We ran a dielectric-dependent hybrid+SOC on the CaTi0.75Ge0.25O3/SrSn0.5Ti0.5O3 heterojunction, coherently strained to (001)-oriented SrTiO3 and found that its hole barrier from the first layer into the second is 0.338 eV, its calculated first layer's gap is 4.046 eV and its calculated second layer's gap is 5.305 eV.
We ran HSE06+SOC on the AlGaP (Al fraction 0.5)/AlGaAs (Al fraction 0.9375) heterojunction, coherently strained to (001)-oriented GaAs0.1875P0.8125 and found that its electron barrier from the first layer into the second is -0.094 eV, its hole barrier from the first layer into the second is -0.398 eV, its calculated first layer's gap is 2.182 eV and its calculated second layer's gap is 1.690 eV.
When Al0.6Y0.4O1.5 in contact with gallium arsenide is calculated with DFT (r2SCAN) (remark: a learned potential made the glass; this method failed its lab check), the insulator density is 3.874 g/cm³ and the insulator's optical permittivity is 3.138.
When gallium nitride (0001) contacted by ZrRu is calculated with r2SCAN with HSE06 band edges (remark: this method failed its lab check), the electron barrier is 0.20 eV and the hole barrier is 2.95 eV.
We ran r2SCAN+rVV10 on strontium fluoride (110) on a niobium(110) substrate (remark: this method missed its lab check) and found that its static permittivity of the film along the normal is 6.42.
When a B13C2(01-12) contact on calcium titanate (010) is calculated with r2SCAN+rVV10 with HSE06 band edges (remark: this method failed a lab check: a barrier's change between two metals on one substrate), the electron barrier is 0.18 eV and the hole barrier is 3.75 eV.
When the interface between CuNi and hafnium oxide is calculated with DFT (r2SCAN) (remark: a learned potential made the glass), the work function of the parted electrode is 4.433 eV and the unrelaxed work of separation is 1.555 J/m².
When niobium diarsenide (10-1) on an yttrium orthoaluminate (110) substrate is calculated with r2SCAN+rVV10 (remark: this method failed a lab check: work of separation), the work of separation is 0.74 J/m².
We ran r2SCAN+rVV10 on hafnium tritelluride (001) on an indium nitride (11-20) substrate and found that its shortest distance across is 2.19 Å and its interface dipole is -0.14 eV.
When YSi on AlN(000-1) is calculated with r2SCAN with HSE06 band edges (remark: this method failed its lab check), the electron barrier is 2.68 eV and the hole barrier is 2.93 eV.
We ran r2SCAN+rVV10 with HSE06 band edges on a titanium trialuminide (001) contact on barium metaniobate (021) (remark: this method failed a lab check: a barrier's change between two metals on one substrate) and found that its electron barrier is 0.30 eV and its hole barrier is 4.04 eV.
We ran r2SCAN+rVV10 with HSE06 band edges on a copper diselenide (010) contact on magnesium germanium nitride (010) (remark: this method failed a lab check: a barrier's change between two metals on one substrate) and found that its electron barrier is 1.48 eV and its hole barrier is 2.69 eV.
We ran r2SCAN+rVV10 on niobium dioxide (100) on a magnesium fluoride (100) substrate and found that its work of separation is 0.92 J/m², its shortest distance across is 1.96 Å and its interface dipole is -0.55 eV.
When indium phosphide (110) contacted by TaPt2 is calculated with DFT (r2SCAN), the interface energy is 1.01 J/m².
When Tm0.9Hf0.1O1.55 in contact with 4H-SiC is calculated with dielectric-dependent PBE0 (remark: a learned potential made the glass; 4f levels left out), the calculated insulator gap is 5.868 eV.
We ran r2SCAN+rVV10 on Ca4As2O(001) on a potassium magnesium fluoride (100) substrate and found that its work of separation is 0.59 J/m², its shortest distance across is 2.32 Å and its interface dipole is 0.72 eV.